Computed values

Compound, Symmetry, Case, Theory, EA [eV]
Y2Se3, R-3c, "(10-11) surface, 11.7 Å film", r2SCAN+rVV10, 3.57